* P6_3/mmc Tm(10-11)/Pnma Sr2Sn(001): r²SCAN+rVV10 with HSE06 band edges (remark: this method failed a lab check: a barrier's change between two metals on one substrate; 4f levels left out) electron barrier 0.191 eV, hole barrier 0.337 eV
* P6_3/m Si3N4(0001) on top of R-3m CdCl2(0001): r²SCAN+rVV10 with HSE06 band edges valence offset (film less substrate) 2.65 eV, conduction offset (film less substrate) 3.58 eV
* NaSbO3/PbTiO3 heterojunction, pseudomorphic on SrTiO3(001): a dielectric-dependent hybrid + SOC (remark: this method failed a lab check: barrier for electrons) electron barrier from the first layer into the second 1.06 eV
* I4/mcm TlSe(110) on I4/mcm TlInSe2(110): r²SCAN+rVV10 with HSE06 band edges valence offset (film less substrate) 0.197 eV, conduction offset (film less substrate) -0.229 eV
* Fm-3m PbS(110) on Fm-3m MnO(100): r²SCAN+rVV10 work of separation 0.713 J/m², shortest distance across 2.61 Å, interface dipole 0.0687 eV
* P63/mmc Ru(10-10) on P-6m2 WC(10-10): r²SCAN+rVV10 work of separation 5.54 J/m², shortest distance across 1.90 Å, contact potential -0.722 eV
* Fm-3m Pt(111) on R-3c Al2O3(11-23), lattice match 2: r²SCAN+rVV10 (remark: this method failed a lab check: work of separation) work of separation 1.70 J/m²
* SnS2/GeS van der Waals heterostructure: r²SCAN+rVV10 with HSE06 band edges (remark: this method failed a lab check: barrier for holes) hole barrier from the lower sheet into the upper 1.77 eV
* ζ-Ta4C3 (R-3m): r2SCAN meta-GGA density 14.68 g/cm³, energy above competing phases -2 meV/atom, cohesive energy 8.52 eV/atom, states at Fermi level 0.20 per eV per atom
* Fm-3m BaF2(111) on I4_1/a AgTcO4(001): r²SCAN+rVV10 work of separation 0.488 J/m², shortest distance across 2.36 Å, interface dipole -0.779 eV
* Fm-3m NaCl(110) on Cm ScAl3N4(010) [wurtzite (11-20)]: r²SCAN+rVV10 work of separation 0.753 J/m², shortest distance across 2.28 Å, interface dipole -0.699 eV
* Pm-3m LaZn(111) on P6_3mc AlN(0001)A, lattice match 2: r²SCAN+rVV10 shortest distance across 2.36 Å, interface dipole 0.473 eV
* Fd-3m C(100) on top of I-42m Zr3GeO8(001): r²SCAN+rVV10 with HSE06 band edges valence offset (film less substrate) 2.87 eV, conduction offset (film less substrate) 2.46 eV
* W(110) on Zr-ended CaZrO3(010) (orthorhombic perovskite structure): r²SCAN+rVV10 spacing 2.12 Å
* Fm-3m LiI(100) on Fd-3m ZnRh2O4(100): r²SCAN+rVV10 work of separation 1.29 J/m², shortest distance across 1.84 Å, interface dipole -0.710 eV
* a-SiO2/(Ba,Cs)Ox/a-HfO2 (Ba:Cs = 75:25 in the interlayer): r2SCAN meta-GGA (remark: a learned potential made the glass) threshold shift -1.54 V, added thickness 3.31 Å, energy per cation from its crystalline oxide -1.47 eV
* P-3m1 MgBr2(0001) on top of P-3m1 Ba5Nb4O15(0001): r²SCAN+rVV10 with HSE06 band edges valence offset (film less substrate) -1.79 eV, conduction offset (film less substrate) -0.435 eV
* ScZr6N8 (Fm-3m): r2SCAN meta-GGA formation energy -1.90 eV per atom
* P6_3/mmc Tm(0001) on P6_3mc GaN(10-10): r²SCAN+rVV10 shortest distance across 2.38 Å, interface dipole -0.302 eV
* Fm-3m Xe(110) on R-3m SrCN2(11-20), lattice match 2: r²SCAN+rVV10 work of separation 0.148 J/m², shortest distance across 3.54 Å, interface dipole -0.126 eV
* VW2Co (P4/mmm): GGA-PBEsol volume 13.6 Å³ per atom
* Fm-3m Au(100) on I-4 ZnAl2Se4(001), lattice match 2: r²SCAN+rVV10 shortest distance across 2.52 Å, interface dipole -0.426 eV
* Fm-3m Co2FeAl(110)/Pnma CaZrO3(100): r²SCAN+rVV10 with HSE06 band edges (remark: this method failed a lab check: a barrier's change between two metals on one substrate) electron barrier 1.66 eV, hole barrier 3.98 eV
* Pt(001) on Sr-ended SrHfO3(010) (orthorhombic perovskite structure): r²SCAN+rVV10 with HSE06 band edges electron barrier 2.91 eV